Relaxed structures from a DFT study of the aqueous oxidation of the Si-H bond of Si(GeH3)3-H (a cluster model of SiGe) by H2O2; 3 further explicit waters

They can include metastable forms and fragments. Learned potentials proposed many of the starting structures.

An intermediate (3 Ge, 18 H, 5 O and 1 Si atoms, singlet), relaxed in B3LYP-D4 in a continuum of water:
27
pbc="F F F"
Ge 0.753 -2.39 0.977
Si -0.114 -0.173 1.244
Ge -1.157 -0.702 3.469
Ge -2.223 0.335 0.226
H 0.716 0.918 1.844
O 0.918 0.541 -0.319
O 0.651 -0.139 -1.586
O 0.168 3.156 -0.829
O -0.147 1.695 -3.07
O 2.903 -0.996 -2.349
H 1.611 -2.643 -0.285
H 1.632 -2.768 2.195
H -0.41 -3.411 0.951
H -0.126 -0.968 4.615
H -2.043 0.445 4.06
H -2.1 -1.945 3.542
H -3.283 -0.722 0.621
H -2.228 0.429 -1.317
H -2.747 1.695 0.753
H -1.071 1.548 -3.327
H 1.582 -0.476 -1.905
H 0.467 2.265 -0.52
H -0.651 3.327 -0.338
H -0.169 2.414 -2.383
H 0.298 0.612 -2.26
H 3.604 -0.329 -2.26
H 3.163 -1.718 -1.75
